## HfOsP (P$\bar{6}$2m), DFT-r2SCAN optimised crystal structure
r2SCAN + Boltzmann transport with a constant mean free path results
remark: not checked against measurements
transverse orbital magnetoresistance Δρ/ρ (averaged over three axes, with field times mean free path at 100 T nm): 2.6 %
transverse orbital magnetoresistance Δρ/ρ (averaged over three axes, with field times mean free path at 1000 T nm): 61 %
longitudinal orbital magnetoresistance Δρ/ρ (averaged over three axes, with field times mean free path at 100 T nm): 1.3 %
longitudinal orbital magnetoresistance Δρ/ρ (averaged over three axes, with field times mean free path at 1000 T nm): 28 %

## D024 TiPt$_3$, DFT-r2SCAN optimised crystal structure
r2SCAN + SOC + Boltzmann transport with a constant mean free path results
remark: not checked against measurements
transverse orbital magnetoresistance Δρ/ρ (averaged over three axes, with field times mean free path at 100 T nm): 2.9 %
transverse orbital magnetoresistance Δρ/ρ (averaged over three axes, with field times mean free path at 1000 T nm): 92 %
longitudinal orbital magnetoresistance Δρ/ρ (averaged over three axes, with field times mean free path at 100 T nm): 0.63 %
longitudinal orbital magnetoresistance Δρ/ρ (averaged over three axes, with field times mean free path at 1000 T nm): 9.2 %

## tetragonal TiIr, DFT-r2SCAN optimised crystal structure
PBEsol + Boltzmann transport with a constant mean free path results
remark: not checked against measurements; the lattice has imaginary phonons at 295 K in one or more functionals
transverse orbital magnetoresistance Δρ/ρ (averaged over three axes, with field times mean free path at 100 T nm): 0.51 %
transverse orbital magnetoresistance Δρ/ρ (averaged over three axes, with field times mean free path at 1000 T nm): 19 %
longitudinal orbital magnetoresistance Δρ/ρ (averaged over three axes, with field times mean free path at 100 T nm): 0.17 %
longitudinal orbital magnetoresistance Δρ/ρ (averaged over three axes, with field times mean free path at 1000 T nm): 4.4 %

## PtSbS (P213), r2SCAN structure
LAK + Boltzmann transport with a constant mean free path results
remark: not checked against measurements
transverse orbital magnetoresistance Δρ/ρ (averaged over three axes, with field times mean free path at 100 T nm): 1.6 %
transverse orbital magnetoresistance Δρ/ρ (averaged over three axes, with field times mean free path at 1000 T nm): 66 %
longitudinal orbital magnetoresistance Δρ/ρ (averaged over three axes, with field times mean free path at 100 T nm): 0.43 %
longitudinal orbital magnetoresistance Δρ/ρ (averaged over three axes, with field times mean free path at 1000 T nm): 12 %

## BaSi2 (P6/mmm), r2SCAN structure
r2SCAN + Boltzmann transport with a constant mean free path results
remark: not checked against measurements; the lattice has imaginary phonons at 295 K in one or more functionals
transverse orbital magnetoresistance Δρ/ρ (averaged over three axes, with field times mean free path at 100 T nm): 1.3 %
transverse orbital magnetoresistance Δρ/ρ (averaged over three axes, with field times mean free path at 1000 T nm): 49 %
longitudinal orbital magnetoresistance Δρ/ρ (averaged over three axes, with field times mean free path at 100 T nm): 0.92 %
longitudinal orbital magnetoresistance Δρ/ρ (averaged over three axes, with field times mean free path at 1000 T nm): 31 %

## Ca5Pt3 (I4/mcm), r2SCAN structure
r2SCAN + SOC + Boltzmann transport with a constant mean free path results
remark: not checked against measurements
transverse orbital magnetoresistance Δρ/ρ (averaged over three axes, with field times mean free path at 100 T nm): 2.1 %
transverse orbital magnetoresistance Δρ/ρ (averaged over three axes, with field times mean free path at 1000 T nm): 80 %
longitudinal orbital magnetoresistance Δρ/ρ (averaged over three axes, with field times mean free path at 100 T nm): 0.84 %
longitudinal orbital magnetoresistance Δρ/ρ (averaged over three axes, with field times mean free path at 1000 T nm): 24 %

## CrB-type ScSi, r²SCAN meta-GGA geometry, axes labelled b, a, c from longest to shortest
HSE06 + Boltzmann transport with a constant mean free path results
remark: not checked against measurements
transverse orbital magnetoresistance Δρ/ρ (averaged over three axes, with field times mean free path at 100 T nm): 0.64 %
transverse orbital magnetoresistance Δρ/ρ (averaged over three axes, with field times mean free path at 1000 T nm): 27 %
longitudinal orbital magnetoresistance Δρ/ρ (averaged over three axes, with field times mean free path at 100 T nm): 0.37 %
longitudinal orbital magnetoresistance Δρ/ρ (averaged over three axes, with field times mean free path at 1000 T nm): 15 %

## RbBi$_2$ (Fd$\bar{3}$m), DFT-r2SCAN optimised crystal structure
r2SCAN + Boltzmann transport with a constant mean free path results
remark: not checked against measurements; without dispersion, so weakly bound layers or chains may lie too far apart
transverse orbital magnetoresistance Δρ/ρ (averaged over three axes, with field times mean free path at 100 T nm): 3.6 %
transverse orbital magnetoresistance Δρ/ρ (averaged over three axes, with field times mean free path at 1000 T nm): 80 %
longitudinal orbital magnetoresistance Δρ/ρ (averaged over three axes, with field times mean free path at 100 T nm): 2.4 %
longitudinal orbital magnetoresistance Δρ/ρ (averaged over three axes, with field times mean free path at 1000 T nm): 46 %

## LaPdGa$_6$ (P4/mmm), DFT-r2SCAN optimised crystal structure
PBEsol + Boltzmann transport with a constant mean free path results
remark: not checked against measurements
transverse orbital magnetoresistance Δρ/ρ (averaged over three axes, with field times mean free path at 100 T nm): 4.7 %
transverse orbital magnetoresistance Δρ/ρ (averaged over three axes, with field times mean free path at 1000 T nm): 91 %
longitudinal orbital magnetoresistance Δρ/ρ (averaged over three axes, with field times mean free path at 100 T nm): 2.3 %
longitudinal orbital magnetoresistance Δρ/ρ (averaged over three axes, with field times mean free path at 1000 T nm): 27 %

## tetragonal PdO (P42/mmc), r2SCAN structure
LAK + Boltzmann transport with a constant mean free path results
remark: not checked against measurements; it has a gap, or nearly one, in some functional, so may be no metal
transverse orbital magnetoresistance Δρ/ρ (averaged over three axes, with field times mean free path at 100 T nm): 4.7 %
transverse orbital magnetoresistance Δρ/ρ (averaged over three axes, with field times mean free path at 1000 T nm): 130 %
longitudinal orbital magnetoresistance Δρ/ρ (averaged over three axes, with field times mean free path at 100 T nm): 1.8 %
longitudinal orbital magnetoresistance Δρ/ρ (averaged over three axes, with field times mean free path at 1000 T nm): 22 %

## Pd$_5$ZnSe (P4/mmm), DFT-r2SCAN optimised crystal structure
PBEsol + Boltzmann transport with a constant mean free path results
remark: not checked against measurements
transverse orbital magnetoresistance Δρ/ρ (averaged over three axes, with field times mean free path at 100 T nm): 1.8 %
transverse orbital magnetoresistance Δρ/ρ (averaged over three axes, with field times mean free path at 1000 T nm): 56 %
longitudinal orbital magnetoresistance Δρ/ρ (averaged over three axes, with field times mean free path at 100 T nm): 0.72 %
longitudinal orbital magnetoresistance Δρ/ρ (averaged over three axes, with field times mean free path at 1000 T nm): 14 %

## HfGe$_2$ (Cmcm), r²SCAN meta-GGA geometry, axes labelled b, a, c from longest to shortest
PBEsol + Boltzmann transport with a constant mean free path results
remark: not checked against measurements
transverse orbital magnetoresistance Δρ/ρ (averaged over three axes, with field times mean free path at 100 T nm): 3.2 %
transverse orbital magnetoresistance Δρ/ρ (averaged over three axes, with field times mean free path at 1000 T nm): 79 %
longitudinal orbital magnetoresistance Δρ/ρ (averaged over three axes, with field times mean free path at 100 T nm): 1.9 %
longitudinal orbital magnetoresistance Δρ/ρ (averaged over three axes, with field times mean free path at 1000 T nm): 37 %

## Mg2Ir5ZnB2 (P4/mbm), r2SCAN structure
HSE06 + Boltzmann transport with a constant mean free path results
remark: not checked against measurements
transverse orbital magnetoresistance Δρ/ρ (averaged over three axes, with field times mean free path at 100 T nm): 5.2 %
transverse orbital magnetoresistance Δρ/ρ (averaged over three axes, with field times mean free path at 1000 T nm): 120 %
longitudinal orbital magnetoresistance Δρ/ρ (averaged over three axes, with field times mean free path at 100 T nm): 4.2 %
longitudinal orbital magnetoresistance Δρ/ρ (averaged over three axes, with field times mean free path at 1000 T nm): 74 %

## Pt$_2$CuIn (P4/mmm), DFT-r2SCAN optimised crystal structure
HSE06 + Boltzmann transport with a constant mean free path results
remark: not checked against measurements
transverse orbital magnetoresistance Δρ/ρ (averaged over three axes, with field times mean free path at 100 T nm): 2.3 %
transverse orbital magnetoresistance Δρ/ρ (averaged over three axes, with field times mean free path at 1000 T nm): 54 %
longitudinal orbital magnetoresistance Δρ/ρ (averaged over three axes, with field times mean free path at 100 T nm): 0.92 %
longitudinal orbital magnetoresistance Δρ/ρ (averaged over three axes, with field times mean free path at 1000 T nm): 18 %

## ReGe$_2$ (C2/m), crystal structure from r²SCAN, cell edges b, c, a in order of increasing length
HSE06 + Boltzmann transport with a constant mean free path results
remark: not checked against measurements
transverse orbital magnetoresistance Δρ/ρ (averaged over three axes, with field times mean free path at 100 T nm): 1.9 %
transverse orbital magnetoresistance Δρ/ρ (averaged over three axes, with field times mean free path at 1000 T nm): 59 %
longitudinal orbital magnetoresistance Δρ/ρ (averaged over three axes, with field times mean free path at 100 T nm): 0.60 %
longitudinal orbital magnetoresistance Δρ/ρ (averaged over three axes, with field times mean free path at 1000 T nm): 13 %

## Hf$_5$Sn$_4$ (P6$_3$/mcm), DFT-r2SCAN optimised crystal structure
LAK + Boltzmann transport with a constant mean free path results
remark: not checked against measurements
transverse orbital magnetoresistance Δρ/ρ (averaged over three axes, with field times mean free path at 100 T nm): 4.7 %
transverse orbital magnetoresistance Δρ/ρ (averaged over three axes, with field times mean free path at 1000 T nm): 91 %
longitudinal orbital magnetoresistance Δρ/ρ (averaged over three axes, with field times mean free path at 100 T nm): 2.1 %
longitudinal orbital magnetoresistance Δρ/ρ (averaged over three axes, with field times mean free path at 1000 T nm): 27 %